Computed values

Within r²SCAN+rVV10, YRbSeS (P63mc) is found to have a ΔH_f of -2.11 eV/atom.
Sn3GaSc2 (I41/amd) was studied in r²SCAN, where its Bader partial charge averaged over Sc sites equals 1.42 e, its Bader partial charge averaged over Ga sites equals -0.36 e and its Bader partial charge averaged over Sn sites equals -0.83 e.
Within r²SCAN+rVV10, AuBeCsS2 (Cmme) is found to have an electron effective mass m_e* along the a direction of 0.25 m_0, an electron effective mass m_e* along the c direction of 0.46 m_0 and an electron effective mass along the b axis of 0.94 m_0.
Within r²SCAN, La2Pt2Cu (Immm) is found to have an absorptive part of the interband relative permittivity at 0.5 eV of 43, an absorptive part of the interband relative permittivity at 0.75 eV of 34, an absorptive part of the interband relative permittivity at 1 eV of 32, an absorptive part of the interband relative permittivity at 1.25 eV of 23, an absorptive part of the interband relative permittivity at 1.5 eV of 21 and an absorptive part of the interband relative permittivity at 2 eV of 16.
Au4CuSr2Ge3 (P-4m2) was studied in r²SCAN, where its orbital-resolved DOS at E_F for Sr 4d (eV⁻¹ per Sr atom) equals 0.34, its orbital-resolved DOS at E_F for Cu 3d (eV⁻¹ per Cu atom) equals 0.083, its orbital-resolved DOS at E_F for Au 5d (eV⁻¹ per Au atom) equals 0.11, its orbital-resolved DOS at E_F for Ge 4s (eV⁻¹ per Ge atom) equals 0.051 and its orbital-resolved DOS at E_F for Ge 4p (eV⁻¹ per Ge atom) equals 0.49.
Within r²SCAN, PtRhMg4 (C2/m) is found to have a ΔH_f of -0.55 eV/atom.
NaH (Fm-3m) was studied in HSE, where its theoretical minimum vertical gap between the valence and conduction bands equals 5.81 eV and its theoretical E_g (with SOC) equals 4.85 eV.
SrCs2P4O12 (I-4) was studied in r²SCAN, where its shortest P–O distance equals 1.48 Å, its shortest Sr–O distance equals 2.62 Å and its shortest Cs–O distance equals 3.00 Å.